DFT results

We ran r²SCAN+rVV10 on monoclinic Ni₂TaSe₃ (space group P2₁/m) (remark: the magnetic order is undecided) and found that its net magnetic moment μ is 0.00 Bohr magnetons per atom.
We ran r²SCAN+U on monoclinic MnVO₄ (space group P2/c) and found that its net magnetic moment μ is 0.67 Bohr magnetons per atom.
We ran DFT (r2SCAN) on monoclinic Zn₃FeN₃ (space group Pm) and found that its net magnetic moment μ is 0.00 Bohr magnetons per atom.
We ran r²SCANh on BeTiN2 (space group P63mc) and found that its net magnetic moment μ is 0.00 Bohr magnetons per atom.
When orthorhombic GdSnGe (space group Cmcm) is calculated with DFT (r2SCAN), the net magnetic moment μ is 0.00 Bohr magnetons per atom.
We ran DFT (r2SCAN) on tetragonal Sm₃Bi (space group I4̄) (remark: 4f moments left out) and found that its net magnetic moment μ is 0.10 Bohr magnetons per atom.
We ran HSEsol on K4InBr5 (space group I4/m) and found that its net magnetic moment μ is 0.00 Bohr magnetons per atom.
When cubic MgMnGe (space group F4̄3m) is calculated with DFT (r2SCAN), the net magnetic moment μ is 0.00 Bohr magnetons per atom.